Calculated properties

When the recoil ejection of HfF from the surface of hydroxylated m-HfO2 (-111) with 2.3/nm² terminal OH and 2.3/nm² bridging OH, subsequently modified by replacing OH with F (3.1/nm²) (simulated at 0 K in a 1.31 nm² cell, one trajectory: HfF (5 Hf-O and 1 Hf-F bonds to the surface, Hf 1.85 Å below the highest atom) kicked as a whole along the outward normal with 22.6 eV) is calculated with r2SCAN molecular dynamics (remark: may be off, as the trajectory didn't conserve energy well), the potential energy change at 113.8 fs is 12.83 eV, the potential energy change at 148.3 fs is 14.59 eV, the potential energy change at 179.8 fs is 14.71 eV, the potential energy change at 214.3 fs is 15.79 eV and the potential energy change at 256.3 fs is 16.52 eV.

We ran optB86b-vdW on r2SCAN geometries on vacancy-mediated migration of Na in Mo3Si [Pm-3n] (at a Mo lattice site with a paired Mo vacancy, rich limits bounded by the pure elements or by spontaneously forming vacancies, no competing compounds included) (remark: the same calculation in r2SCAN missed its lab check; diffusion in real samples may be far faster) and found that its diffusion activation energy at the equilibrium vacancy concentration under Mo-rich conditions is 4.53 eV and its diffusion activation energy at the equilibrium vacancy concentration under Si-rich conditions is 4.13 eV.

We ran rev-vdW-DF2 on CH3CH2NCH2 on the Al-terminated (10-11) surface of Ni2Al3 (remark: this method missed its lab check) and found that its binding energy to the surface (negative if bound) is -2.57 eV and its energy of formation from CH4(g), NH3(g) and H2(g) is 1.10 eV.

When one impact of a neutral 5 eV O atom on pristine (100) facet of TiN (incidence along the surface normal, lateral distance 1.08 Å to an N at the top and 1.12 Å to a Ti 0.2 Å below the top, slab temperature 0 K) is calculated with r2SCAN molecular dynamics (remark: not checked against measurements; one trajectory, not a mean), the relaxed O depth below the highest host atom (negative above), for the O that stays is -2.1 angstrom and the number of bonds of the slab remaining broken among retained atoms, after relaxation is 0.00.

When the surface step SiH3N(CH3)2(ads) → N(CH3)2(ads) + SiH3(ads) on Co/Si-terminated CoSi(100) with a preadsorbed Cl coverage of 8.5 nm⁻² (supercell area of 1.17 nm²) is calculated with optB88-vdW//rev-vdW-DF2 (remark: the same calculation in rev-vdW-DF2 missed its lab check on clean surfaces' barriers; the surface itself rearranges; the layer rearranges into a higher form than its reference, and a lower one may exist; a lower path, on which other bonds change too, may exist; only an estimate, as no saddle converged), the E_a from the adsorbed reactant is 3.97 eV and the transition-state level on the energy profile, with the gas-phase reactant as zero is 3.42 eV.

We ran RPBE on diffusion of the pair of substitutional C and a vacancy on Si sites along the Σ11 (113)[1-10] symmetric tilt grain boundary in fluorite CoSi2 (remark: not checked against measurements) and found that its E_seg relative to the same defect in bulk CoSi2 (negative = bound) is -1.82 eV.

We ran r2SCAN+rVV10 on a (111) superlattice of perovskite BaTiO3 and CaTiO3 (1 and 1 cation planes in turn, stress-free, space group R3, pseudocubic axes a ≤ b ≤ c) (remark: not checked against measurements) and found that its cell parameter a is 3.929 angstrom, its unit-cell dimension b is 3.929 angstrom, its c is 3.929 angstrom, its V_f.u. is 60.66 Å^3, its average cation–anion–cation bond angle between linked octahedra is 165.1 ° and its maximum deviation of the cell angles from 90° is 0.4 °.

We ran ωB97X-D3(BJ) on the gas-phase ligand exchange Zr(N(CH3)2)4 + SiH2Cl2 → Zr(N(CH3)2)3Cl + SiH2ClN(CH3)2 and found that its entropy of the singlet transition state for step 2 of 2 relative to the separated reactants at 298 K and 1 bar is -224.9 J/(mol K) and its ΔZPVE (TS minus isolated reactants, singlet PES, step 2 of 2) is 14.9 kJ/mol.